Compound, Symmetry, System, Theory, Remark, Result
a single Cu adatom on Al(111) under 3% of biaxial compression, -, -, transition-state theory on PBEsol with r2SCAN+rVV10's prefactor, "not checked against measurements; the prefactor is assumed, and may be tenfold off", rate per path of exchange with a surface atom (25 °C) 5000 s⁻¹; rate per path of exchange with a surface atom (100 °C) 280000 s⁻¹; rate per path of exchange with a surface atom (250 °C) 2.6e+07 s⁻¹; rate per path of exchange with a surface atom (400 °C) 3.3e+08 s⁻¹
C, Fd-3m, "beryllium-magnesium pair (Be_C–Mg_C), charge +1, spin 1/2, about Cs symmetry, nucleus: C with 4 C at 1.54 to 1.55 Å, 2.39 Å from the atom with the most spin, mean of 2 alike", r2SCAN on HSE06 geometries, in a test radical the isotropic part was over 25% off the all-electron value, isotropic ¹³C hyperfine coupling a 22.1 MHz; axial ¹³C hyperfine coupling b (A∥ = a + 2b) 4.52 MHz
"monoclinic HfO2(-111), starting from the bare surface, with 2 Cl put in place of O at 1.5 per nm²", -, "recoil ejection of HfCl from the surface, kick along the outward surface normal applied to HfCl as a unit, bridging ligands included, 6 Hf-O, 1 Hf-Cl and 1 Cl-Hf surface bonds, Hf 2.49 Å beneath the topmost atom, 1.31 nm² supercell, T = 0 K", r2SCAN molecular dynamics, not checked against measurements; the fragment may still share charge with the slab where its flight was stopped; it passes close to another atom; the threshold for a recoil of one of its atoms alone could be quite different, threshold recoil energy (at which the Hf leaves as HfCl2O2) 23.4 eV
Nb4 cluster adsorbed on clean GaN(10-10), -, "lowest-energy structure found, unreacted with the surface", rev-vdW-DF2, the same calculation in r2SCAN+rVV10 missed its lab check; the intact adatom is only metastable; the flat form isn't level, binding energy per atom against isolated adatoms (positive if bound) 0.38 eV; energy to detach one atom as an isolated adatom 0.81 eV
Langmuir–Hinshelwood step CH3OH* + Cl* → CH3O* + HCl* on the (110) surface of Mo precovered with 5.3 Cl per nm², -, surface cell area 1.12 nm², harmonic transition-state theory on rev-vdW-DF2, "this method missed its lab check on clean surfaces' barriers; an adsorbed state may be short-lived; the layer rearranges into a higher form than its reference, and a lower one may exist", "log10 of the backward rate constant in s⁻¹ (300 °C, per site at unit coverages) 11.9"
NbSi2, P6222, "isolated [0001] nanowire with a diameter of 0.87 nm, made, 27-atom Nb9Si18 repeat unit", r2SCAN meta-GGA, "partly reconstructed from the ideal cut; magnetic here, unlike the bulk, perhaps spuriously; functionals differ widely on its moments; another spin state competes; another spin state is nearly tied, and may conduct very differently", density of states at the Fermi level 0.314 states/(eV atom)
TaI* dissociation to Ta* + I* on Al-precovered (17.2 nm⁻²) Al-terminated Al3Ta(110), -, surface cell area 1.4 nm², optB88-vdW//rev-vdW-DF2, "the same calculation in rev-vdW-DF2 missed its lab check on clean surfaces' barriers; the surface itself rearranges; an adsorbed state may be short-lived; the barrier may be far too high, as the path may not begin at the reactant's lowest pose; only an estimate, as no saddle converged; the top lies below the separated reactants or products", activation barrier from the adsorbed reactant 0.45 eV; reverse activation barrier from the separately adsorbed products -0.28 eV
[La(H2O)9]³⁺(aq) + SO4²⁻(aq) ⇌ [La(SO4)(H2O)8]⁺(aq) + H2O, -, "ligand, in any protonation state: sulfate", ωB97M-V/SMD//B3LYP-D4 with no outer waters, this method missed its lab check; the method's mean absolute error on like measurements is 9.3 log units, log10 of the binding constant at 25 °C 7.6; standard Gibbs energy of reaction at 25 °C -43.6 kJ/mol
Ru2Al3, I4/mmm, "vacancy-mediated migration of hafnium, on the Al sublattice, in a pair with one Al vacancy", r2SCAN meta-GGA, "this method missed its lab check; a lower, disordered structure isn't counted; an upper bound", activation energy of diffusion at a fixed vacancy concentration 1.50 eV
Ru(Me-amd)(CO)2 adsorbed on Ru(10-15) precovered with 23.6 B per nm², -, "1.69 nm² cell, Me-amd: N,N'-dimethylacetamidinate", rev-vdW-DF2, the search may have missed a lower arrangement of the layer, longest C-N bond length within the adsorbate 1.52 Å; C-C bond length within the adsorbate 1.51 Å; longest Ru-C bond length within the adsorbate 2.09 Å; longest C-O bond length within the adsorbate 1.18 Å
Sb substituting for one Si atom at a depth of 4.6 Å in Si/Ti-terminated C54-TiSi2(131), -, "crystal axes a, b, c in order of increasing length", r2SCAN+rVV10 on rescaled rev-vdW-DF2 geometries, the same calculation in rev-vdW-DF2 missed its lab check on pure metals, "substitution energy (Sb taken from gaseous SbH3 minus 3/2 H2, Si returned to solid Si) -0.29 eV"
amorphous SiO2 with one OH group per six Si atoms (Si36O75H6 model), -, "one Cl2 molecule, at one cell's bottleneck, in a ring of 8 Si and 8 O atoms, centred 0.69 Å from the nearest atom of the undisturbed glass, closest contact Cl to H 2.17 Å", PBE0-D3(BJ) on r2SCAN+rVV10 geometries, not checked against measurements; the glass is a bond-switching model; a lower path may be missing, "barrier to permeation (highest point of the easiest path through the glass, relative to the free gas) 2.29 eV; barrier to diffusion (highest point of the easiest path through the glass, relative to the lowest site) 2.79 eV"
normal Si–O bond near the interface of SiO2 on Si0.5Ge0.5(001) with its lattice strained to that of Si, -, "0.8 Å into the amorphous SiO2 from interface 1, total charge 0, reaction: Si-O + H2 → Si-H + H-O", HSE06 + transition-state theory with a kT/h prefactor, one path at one site in one model; not checked against measurements, log10 of the zero-point-corrected forward rate per second (at 125 °C) -26.7; log10 of the zero-point-corrected forward rate per second (at 400 °C) -10.3; log10 of the zero-point-corrected reverse rate per second (at 125 °C) 5.2; log10 of the zero-point-corrected reverse rate per second (at 400 °C) 8.6
Rh, Fm-3m, "brittle cleavage along a (111) sheet of Pd solutes occupying Rh lattice sites, Pd coverage 4.0 atoms nm⁻² or 1 per 4 primitive 1×1 cells, no net cell charge, cleavage through a 2.19 Å interlayer gap", r2SCAN meta-GGA, not checked against measurements; r2SCAN probably overstates the clean faces' magnetism, relaxed work of separation (both faces together) 4.25 J/m²
amorphous In-Ga-Zn oxide (In:Ga:Zn = 5:1:6), -, "O atom (bonded to 1 In and 3 Zn; 3.40 Å from the defect) at an O vacancy holding two H (charge +2; as one H on metal and a hydroxyl; the missing O was bonded to 1 In and 2 Zn; nearest metals Zn at 1.9 Å, Zn at 2.0 Å, In at 2.2 Å, Zn at 2.7 Å and Zn at 3.1 Å)", r2SCAN meta-GGA, "not checked against measurements; a learned potential made the glass; without the cell's charged background, about 0.2 eV higher per unit of positive charge; with the core hole its sign may differ", initial-state O 1s binding-energy shift (relative to its element's mean in the defect-free film) -0.32 eV; initial-state O 1s binding-energy shift (relative to the same atom without the defect) -0.10 eV
Ta5N6, P63/mcm, "interstitial F, under 1 bar of F2, if no compound forms", r2SCAN meta-GGA, "not checked against measurements; the real crystal is probably full of vacancies, unlike this ideal one", log10 of the solubility in F atoms per host atom (400 °C) -2.5; log10 of the solubility in F atoms per host atom (800 °C) -3.3
first saddle point along the Ge–Si bond-breaking path for Ge(SiH3)(OH)2-SiH3 (SiGe cluster model) + H2O in the aqueous phase, -, "4 further explicit waters, in pure water, associative path; at this point: Ge-O forms and 2 H transfers", B3LYP-D4/C-PCM, -, Ge-Si distance (bond to the leaving group) 2.401 Å; magnitude of the imaginary frequency 804 cm-1; Ge-O distance (forming bond) 2.083 Å; angle between the forming bond and the bond to the leaving group 86 degrees
amorphous Al3O3N, -, "reaction Al-O + HBr → Al-Br + H-O of one molecule with one Al-O bond, at one 1.84 Å bond picked as typical, with the attacked Al bonded to 4 O and 1 N, and the leaving O to 3 Al at angles of 95° and 122° to the bond, at the transition state", r2SCAN+rVV10, a learned potential made the glass; other bonds change too; the attacked bond doesn't fully break, Bader charge of the attacked Al 2.49 e; Bader charge of the leaving O -1.58 e; Bader charge of the molecule's Br -0.48 e; Bader charge of the transferred H 0.34 e
bare bixbyite In2O3(111), -, "Hf atom (bonded to 4 N, and to O of the surface) of intact adsorbed Hf(NEtMe)4, coverage 0.56 per nm²", r2SCAN ΔSCF on r2SCAN+rVV10 geometries, "its lab check passed, but had no case like this; its calibration, in a metal, may not carry over; less sure for a transition metal in a compound", "core-level Hf 4f7/2 binding energy (from the vacuum level of the adsorbate-free surface, calibrated to one measured line) 20.90 eV"
gas-phase conversion of BCl3 to BCl2OCH2CH3 via protonolysis by CH3CH2OH with release of HCl, -, -, ωB97M-V//ωB97X-D3(BJ), this method missed its lab check on activation energies, "activation enthalpy at 298 K (from separated reactants, singlet path) 15.7 kJ/mol"
reaction of SnCl2 with SiH2Cl2 to form Sn(SiHCl2)Cl and HCl in the gas phase, -, -, transition-state theory with Eckart tunneling on ωB97M-V//ωB97X-D3(BJ), not checked against measurements, "log10 of the rate constant in cm³ molecule⁻¹ s⁻¹ (100 °C, high-pressure limit) -34.5; log10 of the rate constant in cm³ molecule⁻¹ s⁻¹ (200 °C, high-pressure limit) -30.3; log10 of the rate constant in cm³ molecule⁻¹ s⁻¹ (300 °C, high-pressure limit) -27.5; log10 of the rate constant in cm³ molecule⁻¹ s⁻¹ (400 °C, high-pressure limit) -25.5"
"Ge-H cleavage, GeH2(SiH3)-H cluster for SiGe, HF with H3O⁺, aqueous", -, "adduct-free direct pathway, 1 M etchant as a preformed complex, 3 added explicit waters", DLPNO-CCSD(T)/CBS//B3LYP-D4 plus ωB97M-V/SMD solvation, this method missed its lab check, "Gibbs energy of the reactant complex relative to the separated reactants (25 °C) 35.0 kJ/mol; Gibbs energy of the transition state relative to the separated reactants (Ge-F forms, Ge-H breaks and 3 H transfers, 25 °C) 148.9 kJ/mol; Gibbs energy of the product complex relative to the separated reactants (25 °C) 16.4 kJ/mol"
AlN(10-10) with one OH adsorbed at each top-layer Al site and one H at each top-layer N site, -, "Ti atom (in C6H18N3Ti; bonded to 3 N, and to O of the surface) of the adsorbed product of the step O-H* + Ti(NMe2)4 → O-Ti(NMe2)3* + HNMe2, areal coverage of 1.08 per square nanometer", r2SCAN on r2SCAN+rVV10 geometries, "the surface is metastable, as it has a lower form; the product may have lower forms", "Bader charge of Ti (ground state) 2.09 e; Bader charge of Ti (with the core hole, counting its charge) 1.83 e; adsorbate's gain of Bader electrons with the core hole (which overstates the charge transfer) 0.30"
4H-SiC, P63mc, "magnesium-phosphorus pair (Mg_Si–P_C), 4H, q = +2, point group C3v", HSE06 at r2SCAN's lattice, the ground state's spin is unsure, mean distance from Mg to 3 C neighbours (for the defect's Mg) 2.094 Å